First-principles data

| formula | symmetry | case | method | remark | result |
|---|---|---|---|---|---|
| stannite-type ZnCu2SiTe4 | - | F at the Te position (F_Te) | r²SCAN+rVV10 with HSE06 band edges | - | transition level above valence band (+1/-1) 0.88 eV; transition level below conduction band (+1/-1) 0.16 eV |
| Mg3BN3 | P4/mmm | N on the B site (N_B) | r²SCAN with HSE06 band edges | further charges may be stable | transition level above valence band (0/-2) 1.09 eV; transition level below conduction band (0/-2) 0.17 eV |
| Pd2La2O5 | P4_2/m | O self-interstitial (O_i) | HSE06 | further charges may be stable | transition level above valence band (0/-1) 1.57 eV; transition level below conduction band (0/-1) 1.31 eV; transition level above valence band (-1/-2) 2.47 eV; transition level below conduction band (-1/-2) 0.41 eV |
| alpha-BaSnP2O8 | - | Cl at the O position (Cl_O), on the 4i (0.31, 0, 0.88) site | r²SCAN with HSE06 band edges | - | transition level above valence band (+1/-1) 4.27 eV; transition level below conduction band (+1/-1) 1.67 eV |
| GeSi3O8 | P3221 | interstitial O | HSE06 | - | transition level above valence band (+1/0) 1.34 eV; transition level below conduction band (+1/0) 5.63 eV; transition level above valence band (0/-1) 3.83 eV; transition level below conduction band (0/-1) 3.14 eV; transition level above valence band (-1/-2) 4.59 eV; transition level below conduction band (-1/-2) 2.38 eV |
| La3BO3N2 | Pnma | N vacancy (V_N), multiplicity 4, Wyckoff letter c, fractional position 0.24, 0.25, 0.3 | HSE06 | further charges may be stable | transition level above valence band (+3/+2) 1.39 eV; transition level below conduction band (+3/+2) 0.76 eV; transition level above valence band (+2/+1) 1.43 eV; transition level below conduction band (+2/+1) 0.72 eV |
| ZrHfO4 | Pc | Si at the Hf position neighboring an O self-interstitial (Si_Hf–O_i), ordered alloy | HSE06 | - | transition level above valence band (+2/0) 1.25 eV; transition level below conduction band (+2/0) 4.33 eV; transition level above valence band (0/-2) 2.29 eV; transition level below conduction band (0/-2) 3.29 eV |
| Na2LuMoO4(PO4) | Ibca | Mg on Na's site | HSE06 | further charges may be stable | transition level above valence band (+1/0) 4.42 eV; transition level below conduction band (+1/0) 1.29 eV |